Computed values

LiLuMg18Se16S4 (space group No. 83) | r2SCAN with independent particles and G0W0's gap, at long wavelengths | static birefringence Δn (IPA) 0.006 | zero-frequency IPA refractive index n(0) 2.28
yttrium zirconium nitride Y4ZrN5 (space group No. 87) | r2SCAN+rVV10 | volume 13.9 Å^3/atom
lead molybdenum oxide PbMo6O12 (space group No. 148) | DFT (r2SCAN) | magnetic moment 0.00 μ_B/atom
LiGaSi2As4 (103) (space group No. 121) | DFT (r2SCAN) | specific surface energy 0.69 J/m2
HfTiN2 (space group P4/mmm) | the Boltzmann equation for a metal (on r2SCAN's electron-phonon coupling, with PBEsol's spin-orbit correction) | electron MFP at 300 K (r²SCAN, incl. SOC correction if any) 3.0 nm | ρ_ph(300 K) 23.46 μΩ cm | electrical resistivity of a square nanowire 8 nm wide at 300 K (r2SCAN, with any SOC correction) 25.1 μΩ cm | r2SCAN Drude scattering time τ of electrons at 300 K, including any SOC correction 3.4 fs | r2SCAN electrical resistivity anisotropy ratio (max/min, including any SOC correction) 1.24 | ρ_ph(300 K) along the best-conducting direction (r2SCAN, SOC-corrected where applicable) 20.45 μΩ cm
ZnAlSiN3 (space group No. 8) | DFT (r2SCAN) | volume 10.3 Å^3/atom
M-neodymium niobate | DFT (r2SCAN) | r²SCAN fraction of the positive part of CTE(300 K) compensated by modes with γ_i < 0 2 % | lowest principal thermal expansivity at 300 K from r²SCAN -54.7 10⁻⁶/K | r2SCAN linear thermal expansion coefficient (LTEC) along the direction of maximum expansion at 300 K 82.7 10⁻⁶/K | r2SCAN thermal expansion anisotropy α_max − α_min over the three axes at 300 K 137.4 10⁻⁶/K | lowest axial thermal expansivity at 300 K from DFT with the r2SCAN functional -54.7 10⁻⁶/K
BiSb (space group P4/mmm) | r2SCAN+rVV10 | calculated density 8.71 g cm⁻³ | energy of cohesion 2.61 eV atom⁻¹ | DOS(E_F) 0.529 per eV per atom; vs experiment: BiSb (R-3m): density = 8.392 g/cm³ (284.15 K, specific gravity of Bi-Sb alloy)
rhenium technetium boride ReTcB4 (space group No. 51), (102) surface plane | DFT (r2SCAN) | specific surface energy 3.71 J/m2
Ag7AsSe2S4 (space group No. 198) | hybrid DFT (HSE06) | computed energy band gap 1.31 eV
Sc4SbTe3 (space group No. 139) | r2SCAN+rVV10 | modulus of elasticity in shear 37 GPa | elastic modulus 95 GPa
Ta3Nb3V2Ir8Ge8 (001) (space group No. 81) | DFT (r2SCAN) (remark: may be polar) | specific surface energy 2.60 J/m2
zirconium tungstate (111) (space group No. 198) | DFT (r2SCAN) | specific surface energy 0.61 J/m2
Ruddlesden-Popper strontium orthotitanate (space group No. 139) | DFT (r2SCAN) | incompressibility 139 GPa
nickel(III) sulfate (space group No. 148) | r2SCAN+U | modulus of elasticity in shear 37 GPa | elastic modulus 85 GPa
BaMn2OTe2 (space group No. 44) | DFT (r2SCAN) | incompressibility 42 GPa